Computed values

Crystal, Symmetry, Case, Theory, Remark, Result
Y4ThN5, I4/m, (001) surface, r²SCAN, -, work function 1.61 eV
Li3MgGa2, C2/m, -, r²SCAN, -, elastic shear modulus 16 GPa; elastic modulus (E) 42 GPa
NiCu6Zn12, R-3, -, r2SCAN+rVV10, -, elastic shear modulus 51 GPa; elastic modulus (E) 135 GPa
PbSb2Te4, R-3m, -, strained cells' stresses (r2SCAN+rVV10), -, longitudinal modulus used as AMSET input 62 GPa
Ti4Zn2O, Fd-3m, -, r²SCAN, -, density 5.84 g cm⁻³; ΔE vs. competing phases 37 meV per atom; atomization energy per atom 4.47 eV per atom; DOS at the Fermi level 0.52 per eV per atom
Mn3NiN antiperovskite, -, -, r²SCAN, -, site magnetic moment (max.) 3.08 μ_B; saturation magnetisation μ_0M_s 0.00 T; abs((N_↑ − N_↓)/(N_↑ + N_↓)) at EF 0.00 %; magnetic energy difference ΔE = E_other − EFM (lowest-energy other order) -42 meV per magnetic atom
Ba8Nb7O24, P3m1, -, r²SCAN, -, "ħω_p,a 1.23 eV; b-axis plasma energy ħω_p 1.23 eV; intraband plasma frequency for c-axis polarisation 0.04 eV"
Na6ScTa3Si6O24, P1, -, r²SCAN, -, bulk modulus B 106 GPa
ErV4Al8, I4/mmm, -, r²SCAN, 4f moments left out, magnetic moment per atom 0.00 μB/atom
YCoGa2, Cmmm, -, r²SCAN, -, computed Eg 0.00 eV
Ag2InGaSe4, I-4, (110) facet, r²SCAN, perhaps lowered by a distortion, surface formation energy 0.58 J m⁻²
Cu2MgSiSeS3, Pmn21, (010) surface, r2SCAN+rVV10, -, ionisation energy 5.14 eV
BaDyCuTe3, Cmcm, -, DD-RSH-CAM, 4f levels left out, computed Eg 1.36 eV
ThNCl, P4/nmm, -, Boltzmann equation in r2SCAN, -, r2SCAN BTE coherent share of κ_lat at 300 K 1.71 %; max-to-min anisotropy ratio of the phonon thermal conductivity at 300 K from r²SCAN BTE calculations 6.04; minimum over directions of the lattice thermal conductivity κl at 300 K from r2SCAN Boltzmann transport 1.82 W/(m·K); r2SCAN BTE mode-averaged phonon linewidth normalized by frequency at 300 K 1.63 %; lattice thermal conductivity (κxx + κyy + κzz)/3 at 300 K in r2SCAN 7.95 W/(m·K)
NbO2, P21/c, (011) facet, r2SCAN+rVV10, -, surface formation energy 1.36 J m⁻²
ErUPt6, P4/mmm, -, "r2SCAN+rVV10, for the best-conducting or the mean polarisation", above a zero of ε1 at 0.45 eV that is too damped to count, first plasmon energy Ep (best-conducting or mean polarisation) 13.89 eV